Calculated properties

r2SCAN+rVV10 run on pseudomorphic Pt on Ag(111), 1 monolayer finished: work function (WF) = 5.83 eV, shortest interfacial bond length to substrate Ag = 2.81 Å, mean Bader charge per first-layer atom = -0.17 e, absolute value of the Hirshfeld-projected spin moment per atom, top layer = 0.00 μB, d-band centre of the outermost atomic layer, referenced to the Fermi energy = -1.80 eV
PBEsol on rescaled r2SCAN geometries run on PtSi (Pnma), free-standing 0.84 nm thick (100) film, 12 atomic layers, both faces Si-terminated and cut 0.96 Å above the next Pt layer (remark: this method missed its lab check on elements' work functions) finished: WF = 4.98 eV
rev-vdW-DF2 run on an adlayer of atomic H on Mo(110), 1.12 nm² cell finished: work function Φ at 15.2 nm⁻² = 4.88 eV, Bader net charge per adsorbed species (mean) at 15.2/nm² = -0.41 e, work function Φ at 16.9 nm⁻² = 5.00 eV, Bader net charge per adsorbed species (mean) at 16.9/nm² = -0.39 e
r2SCAN meta-GGA run on Ir (Fm-3m), free-standing 0.67 nm thick (111) film, 3 atomic layers, with 7.8 Cl atoms/nm² adsorbed in an ordered layer on the top face (remark: this method missed its lab check on elements' work functions) finished: WF (avg. of top and bottom faces) = 5.55 eV
rev-vdW-DF2 run on an adlayer of Me-amd on Cu(111), 0.9 nm² cell, Me-amd: N,N'-dimethylacetamidinate finished: work function Φ at 1.1 nm⁻² = 3.84 eV, Bader net charge per adsorbed species (mean) at 1.1/nm² = -0.45 e, work function Φ at 2.2 nm⁻² = 3.26 eV, Bader net charge per adsorbed species (mean) at 2.2/nm² = -0.50 e, work function Φ at 3.3 nm⁻² = 2.85 eV, Bader net charge per adsorbed species (mean) at 3.3/nm² = -0.52 e
r2SCAN+rVV10 run on pseudomorphic Rh on Ag(100), 3 monolayers finished: work function (WF) = 4.93 eV, shortest interfacial bond length to substrate Ag = 2.82 Å, mean Bader charge per first-layer atom = -0.07 e, absolute value of the Hirshfeld-projected spin moment per atom, top layer = 0.51 μB, d-band centre of the outermost atomic layer, referenced to the Fermi energy = -1.53 eV
r2SCAN+rVV10 run on pseudomorphic Mg on bare TiN(100), 1 monolayer finished: work function (WF) = 3.07 eV, shortest interfacial bond length to substrate N = 2.15 Å, absolute value of the Hirshfeld-projected spin moment per atom, top layer = 0.00 μB
rev-vdW-DF2 run on N(CH3)2 adlayer on Al-terminated Al3Ti(110), 1.4 nm² surface supercell finished: work function Φ at 0.7 nm⁻² = 3.94 eV, Bader net charge per adsorbed species (mean) at 0.7/nm² = -0.94 e, work function Φ at 1.4 nm⁻² = 3.64 eV, Bader net charge per adsorbed species (mean) at 1.4/nm² = -0.94 e, work function Φ at 2.1 nm⁻² = 3.39 eV, Bader net charge per adsorbed species (mean) at 2.1/nm² = -0.95 e
rev-vdW-DF2 run on Al(CH3) adlayer on Al-terminated Al3Ta(110), 1.4 nm² surface supercell (remark: at best metastable in rev-vdW-DF2) finished: work function Φ at 12.9 nm⁻² = 4.16 eV
RPBE on rescaled r2SCAN geometries run on PtAl (P2_13), free-standing (100) slab, 0.49 nm thick,, thickness 4 atomic layers, two mixed Al/Pt surfaces, each cut 0.92 Å above the underlying Al/Pt layer (remark: this method missed its lab check on elements' work functions) finished: WF = 4.60 eV
rev-vdW-DF2 run on layer of surface-bound CN on (021)-oriented ZrSi2 with silicon termination (unit cell with c < a < b), 0.92 nm² surface supercell (remark: the surface itself rearranges; lies above a mixture of thinner and denser layers in rev-vdW-DF2) finished: work function Φ at 7.6 nm⁻² = 5.98 eV, Bader net charge per adsorbed species (mean) at 7.6/nm² = -1.52 e, work function Φ at 9.8 nm⁻² = 6.59 eV, Bader net charge per adsorbed species (mean) at 9.8/nm² = -1.71 e
r2SCAN+rVV10 run on pristine Ru(0001), inhibitor layer of (diethylamino)trimethylsilane (bound by SiMe3(NEt2) → SiC7H18N* + ½ H2), supercell area 1.57 nm², surface density 0.6 molecules per nm² (remark: a molecule has in effect broken) finished: surface work function = 3.97 eV
rev-vdW-DF2 run on (111) facet of NiSi2, Si-terminated, with adsorbed Si atoms, 1.15 nm² surface supercell (remark: lies above a mixture of thinner and denser layers in rev-vdW-DF2) finished: work function Φ at 5.2 nm⁻² = 4.81 eV, Bader net charge per adsorbed species (mean) at 5.2/nm² = 0.08 e, work function Φ at 10.4 nm⁻² = 4.80 eV, Bader net charge per adsorbed species (mean) at 10.4/nm² = 0.06 e, work function Φ at 13.0 nm⁻² = 4.69 eV, Bader net charge per adsorbed species (mean) at 13.0/nm² = 0.05 e
rev-vdW-DF2 run on PF3 adsorbed on Ni(111), 0.85 nm² surface supercell finished: work function Φ at 1.2 nm⁻² = 5.43 eV, Bader net charge per adsorbed species (mean) at 1.2/nm² = -0.02 e, work function Φ at 2.4 nm⁻² = 5.49 eV, Bader net charge per adsorbed species (mean) at 2.4/nm² = -0.01 e, work function Φ at 3.5 nm⁻² = 5.52 eV, Bader net charge per adsorbed species (mean) at 3.5/nm² = 0.00 e
r2SCAN meta-GGA run on TaN (P-6m2), free-standing [2-1-10] nanowire (d = 0.61 nm), 8-atom Ta4N4 repeat unit (remark: this method missed its lab check on elements' work functions; magnetic here, unlike the bulk, perhaps spuriously) finished: WF = 4.26 eV
RPBE on rescaled r2SCAN geometries run on MoSi2 (I4/mmm), free-standing (110) slab, 1.81 nm thick,, 8-atomic-layer slab, ordered H adsorption on the top side at a coverage of 5.6 × 10¹⁴ atoms/cm² (remark: this method missed its lab check on elements' work functions) finished: WF (avg. of top and bottom faces) = 4.71 eV
r2SCAN+rVV10 run on single Sc atom on freestanding graphene with a four-atom vacancy (one C atom and its three neighbours missing), adsorption site, 68-atom periodic sheet finished: work function of the atom-bearing side = 3.97 eV
PBEsol on rescaled r2SCAN geometries run on RuAl (Pm-3m), free-standing (110) slab, 1.05 nm thick,, 5-atomic-layer slab, ordered O adsorption on the top side at a coverage of 7.9 × 10¹⁴ atoms/cm² (remark: this method missed its lab check on elements' work functions) finished: WF (avg. of top and bottom faces) = 5.28 eV
RPBE on rescaled r2SCAN geometries run on Nb (Im-3m), free-standing (110) slab, 1.41 nm thick,, 6 ML thick (remark: this method missed its lab check on elements' work functions) finished: WF = 4.37 eV
rev-vdW-DF2 run on layer of adsorbed C5H5 on the Hf/N-terminated HfN(100) slab, 1.03 nm² surface supercell (remark: the program warned about an electronic state) finished: work function Φ at 2.9 nm⁻² = 3.69 eV, Bader net charge per adsorbed species (mean) at 2.9/nm² = -0.64 e, work function Φ at 3.9 nm⁻² = 4.19 eV, Bader net charge per adsorbed species (mean) at 3.9/nm² = -0.62 e
r2SCAN meta-GGA run on IrAl (Pm-3m), free-standing (110) slab, 0.64 nm thick,, 3-atomic-layer slab, ordered F adsorption on the top side at a coverage of 7.9 × 10¹⁴ atoms/cm² (remark: this method missed its lab check on elements' work functions) finished: WF (avg. of top and bottom faces) = 5.65 eV
rev-vdW-DF2 run on an adlayer of C2H5 on Rh(111), 1.01 nm² cell finished: work function Φ at 7.0 nm⁻² = 4.04 eV, Bader net charge per adsorbed species (mean) at 7.0/nm² = -0.15 e, work function Φ at 7.9 nm⁻² = 3.95 eV, Bader net charge per adsorbed species (mean) at 7.9/nm² = -0.15 e, work function Φ at 8.9 nm⁻² = 3.87 eV, Bader net charge per adsorbed species (mean) at 8.9/nm² = -0.16 e
PBEsol on rescaled r2SCAN geometries run on CoSi (P213), free-standing 1.1 nm thick (100) film, 20 atomic layers, both faces Co/Si-terminated and cut 1.32 Å above the next Co/Si layer (remark: this method missed its lab check on elements' work functions) finished: WF = 4.77 eV
r2SCAN+rVV10 run on initially clean Pt(110) after adsorption of 4.6 Cl atoms per nm², surface unit cell of 0.87 nm² (remark: its electronic state is in doubt; r2SCAN+rVV10's magnetism here may be an artefact; this method missed its lab check on level shifts) finished: work function (WF) = 5.83 eV, change in surface work function compared with the surface before modification = 0.49 eV